Computed values

* short-circuited TaC(111)/ZnO(0001)/TaC(111) capacitor with a wurtzite film and C-terminated electrodes, 8 cation planes thick, rock-salt TaC strained to fit the film, abrupt single-domain model: r²SCAN+rVV10 (remark: not checked against measurements; carriers spilled into the film in r2SCAN+rVV10, so barriers and fields reflect a pinned band edge, not the interface) E_z in the film (+z along the out-of-plane polarization) 10.2 MV/cm
* short-circuited TiN(111)/Hf₀.₅Zr₀.₅O₂(001)/TiN(111) capacitor with a polar Pca2_1 film and N-terminated electrodes, 8 cation planes thick, ordered alloy, rock-salt TiN strained to fit the film, abrupt single-domain model, polarization counted from cubic fluorite, with 1/2 O removed for each outermost cation at its top interface, polarized toward the top interface: PBEsol on r²SCAN+rVV10 geometries (remark: not checked against measurements; an electrode reconstructed) E_z in the film (+z along the out-of-plane polarization) 1.1 MV/cm
* a shorted capacitor of polar (Pca21) Hf0.5Zr0.5O2 (001) between W(110) electrodes, 8 cation planes thick, ordered alloy, bcc W strained to fit the film, abrupt single-domain model, polarization counted from cubic fluorite, with 1/2 O added for each outermost cation at its top interface, polarized toward the top interface: RPBE on r²SCAN+rVV10 geometries (remark: not checked against measurements) E_z in the film (+z along the out-of-plane polarization) -0.2 MV/cm
* Mo(110)/wz-Al₀.₆₇Sc₀.₃₃N(0001)/Mo(110) heterostructure under short-circuit conditions, 8 cation planes thick, ordered alloy with zigzag chains of the rarer cation, bcc Mo strained to fit the film, abrupt single-domain model, with Ta in place of the metal of the electrode's first plane at its top interface, polarized toward the top interface: r²SCAN+rVV10 (remark: not checked against measurements) E_z in the film (+z along the out-of-plane polarization) 2.4 MV/cm
* zero-bias MIM junction of FE Hf₀.₅Zr₀.₅O₂(001) (Pca2_1) with Mo(110) on both sides, 8 cation planes thick, ordered alloy, bcc Mo strained to fit the film, abrupt single-domain model, polarization counted from cubic fluorite, with 1 O added for each outermost cation at its top interface, polarized toward the top interface: TASK on r²SCAN+rVV10 geometries (remark: not checked against measurements) E_z in the film (+z along the out-of-plane polarization) 0.1 MV/cm
* short-circuited TaN(111)/ZrO₂(001)/TaN(111) capacitor with a polar Pca2_1 film and Ta-terminated electrodes, 8 cation planes thick, rock-salt TaN strained to fit the film, abrupt single-domain model, polarization counted from cubic fluorite: PBEsol on r²SCAN+rVV10 geometries (remark: not checked against measurements; an electrode reconstructed) E_z in the film (+z along the out-of-plane polarization) 3.9 MV/cm
* Cu(111)/wz-Al₀.₈₆B₀.₁₄N(0001)/Cu(111) heterostructure under short-circuit conditions, 8 cation planes thick, ordered alloy with zigzag chains of the rarer cation, fcc Cu strained to fit the film, abrupt single-domain model: LDA on r²SCAN+rVV10 geometries (remark: not checked against measurements; the electrode is strained by up to 6.1%) E_z in the film (+z along the out-of-plane polarization) -3.5 MV/cm
* zero-bias MIM junction of FE Hf₀.₅Zr₀.₅O₂(001) (Pca2_1) with Ir(111) on both sides, 8 cation planes thick, ordered alloy, fcc Ir strained to fit the film, abrupt single-domain model, polarization counted from cubic fluorite: r²SCAN+rVV10 (remark: not checked against measurements; the electrode is strained by up to 6.7%) E_z in the film (+z along the out-of-plane polarization) 2.6 MV/cm
* a shorted capacitor of tetragonal (P42/nmc) Hf0.5Zr0.5O2 (100) between O-ended RuO2(100) electrodes, 8 cation planes thick, ordered alloy, clamped to the polar phase's lattice, pseudocubic indices, fourfold axis in the plane along the polar phase's long axis, rutile RuO2 strained to fit the film, abrupt single-domain model: PBEsol on r²SCAN+rVV10 geometries (remark: not checked against measurements; an electrode reconstructed) electric field across the film thickness (magnitude) 0.3 MV/cm
* a shorted capacitor of polar (Pca21) Hf0.5Zr0.5O2 (111) between Pt(111) electrodes, 6 cation planes thick, ordered alloy, fcc Pt strained to fit the film, abrupt single-domain model, polarization counted from cubic fluorite, with W in place of all the outermost cations and 1 O added for each outermost cation at its top interface, polarized away from the top interface: LDA on r²SCAN+rVV10 geometries (remark: not checked against measurements; an electrode reconstructed; sensitive to spin; the film became distorted at an interface) E_z in the film (+z along the out-of-plane polarization) 0.6 MV/cm
* shorted capacitor of tetragonal (P42/nmc) HfO2 (100) between O-ended RuO2(100) electrodes, 8 cation planes thick, clamped to the polar phase's lattice, pseudocubic indices, fourfold axis in the plane along the polar phase's long axis, rutile RuO2 strained to fit the film, abrupt single-domain model: LDA on r²SCAN+rVV10 geometries (remark: not checked against measurements; the film's middle turned polar; an electrode reconstructed) electric field across the film thickness (magnitude) 0.4 MV/cm
* zero-bias MIM junction of FE Hf₀.₅Zr₀.₅O₂(111) (Pca2_1) with Ru(0001) on both sides, 6 cation planes thick, ordered alloy, hcp Ru strained to fit the film, abrupt single-domain model, polarization counted from cubic fluorite, with Pt in place of the metal of the electrode's first plane at its top interface, polarized toward the top interface: PBEsol on r²SCAN+rVV10 geometries (remark: not checked against measurements) E_z in the film (+z along the out-of-plane polarization) 1.8 MV/cm
* short-circuited TaC(111)/Al₀.₇₅Y₀.₂₅N(0001)/TaC(111) capacitor with a wurtzite film and Ta-terminated electrodes, 8 cation planes thick, ordered alloy with zigzag chains of the rarer cation, rock-salt TaC strained to fit the film, abrupt single-domain model: RPBE on r²SCAN+rVV10 geometries (remark: not checked against measurements; the electrode is strained by up to 6.2%) E_z in the film (+z along the out-of-plane polarization) 1.5 MV/cm
* short-circuited TiN(111)/Al₀.₆₇Sc₀.₃₃N(0001)/TiN(111) capacitor with a wurtzite film and Ti-terminated electrodes, 8 cation planes thick, ordered alloy with zigzag chains of the rarer cation, rock-salt TiN strained to fit the film, abrupt single-domain model, with Sc in place of all the outermost cations at its top interface, polarized toward the top interface: TASK on r²SCAN+rVV10 geometries (remark: not checked against measurements; the electrode is strained by up to 5.6%) E_z in the film (+z along the out-of-plane polarization) 5.7 MV/cm
* shorted capacitor of tetragonal (P42/nmc) Hf0.5Zr0.5O2 (100) between O-ended IrO2(100) electrodes, 8 cation planes thick, ordered alloy, clamped to the polar phase's lattice, pseudocubic indices, fourfold axis in the plane along the polar phase's long axis, rutile IrO2 strained to fit the film, abrupt single-domain model: PBEsol on r²SCAN+rVV10 geometries (remark: not checked against measurements; an electrode reconstructed) electric field across the film thickness (magnitude) 0.0 MV/cm
* RuAl(110)/Pca2_1-Hf₀.₅Zr₀.₅O₂(001)/RuAl(110) heterostructure under short-circuit boundary conditions, 8 cation planes thick, ordered alloy, CsCl-type RuAl strained to fit the film, abrupt single-domain model, polarization counted from cubic fluorite, with 1/2 N added for each outermost cation at its top interface, polarized away from the top interface: PBEsol on r²SCAN+rVV10 geometries (remark: not checked against measurements) E_z in the film (+z along the out-of-plane polarization) -0.4 MV/cm
* a shorted capacitor of tetragonal (P4mm) PbZr0.5Ti0.5O3 (001) between O-ended RuO2(101) electrodes, 11 cation planes thick, ending in (Zr,Ti)O2, ordered alloy, rutile RuO2 strained to fit the film, abrupt single-domain model: TASK on r²SCAN+rVV10 geometries (remark: not checked against measurements; the electrode is strained by up to 5.5%; an electrode reconstructed; sensitive to spin) E_z in the film (+z along the out-of-plane polarization) -6.6 MV/cm
* zero-bias MIM junction of FE ZrO₂(111) (Pca2_1) with Re(0001) on both sides, 6 cation planes thick, hcp Re strained to fit the film, abrupt single-domain model, polarization counted from cubic fluorite: LDA on r²SCAN+rVV10 geometries (remark: not checked against measurements) E_z in the film (+z along the out-of-plane polarization) -1.2 MV/cm
* a shorted capacitor of polar (Pca21) HfO2 (001) between W(110) electrodes, 8 cation planes thick, bcc W strained to fit the film, abrupt single-domain model, polarization counted from cubic fluorite, with 1/2 O removed for each outermost cation at its top interface, polarized away from the top interface: TASK on r²SCAN+rVV10 geometries (remark: not checked against measurements) E_z in the film (+z along the out-of-plane polarization) 3.4 MV/cm
* short-circuited NbN(111)/Hf₀.₅Zr₀.₅O₂(001)/NbN(111) capacitor with a polar Pca2_1 film and N-terminated electrodes, 8 cation planes thick, ordered alloy, rock-salt NbN strained to fit the film, abrupt single-domain model, polarization counted from cubic fluorite: TASK on r²SCAN+rVV10 geometries (remark: not checked against measurements; an electrode reconstructed) E_z in the film (+z along the out-of-plane polarization) 11.0 MV/cm
* short-circuited Pt(110)/ZrO₂(100)/Pt(110) capacitor with a tetragonal (P42/nmc) film, 8 cation planes thick, clamped to the polar phase's lattice, pseudocubic indices, fourfold axis in the plane along the polar phase's long axis, fcc Pt strained to fit the film, abrupt single-domain model: r²SCAN+rVV10 (remark: not checked against measurements; the electrode is strained by up to 5.3%; an electrode reconstructed) electric field across the film thickness (magnitude) 0.3 MV/cm
* shorted Pt(111)/w-Al₀.₆₇Sc₀.₃₃N(0001)/Au(111) stack, listed bottom/film/top, 8 cation planes thick, ordered alloy with zigzag chains of the rarer cation, fcc Pt and fcc Au strained to fit the film, abrupt single-domain model, polarized away from the top interface: PBEsol on r²SCAN+rVV10 geometries (remark: not checked against measurements) E_z in the film (+z along the out-of-plane polarization) -0.9 MV/cm
* Rh(001)/P4mm-PbZr₀.₅Ti₀.₅O₃(001)/Rh(001) junction in short circuit, 16 cation planes thick, ending in (Zr,Ti)O2 below and PbO above, ordered alloy, fcc Rh strained to fit the film, single domain, polarized away from the top interface: PBEsol on r²SCAN+rVV10 geometries (remark: not checked against measurements; the electrode is strained by up to 6.0%; an interface reacted) E_z in the film (+z along the out-of-plane polarization) -1.4 MV/cm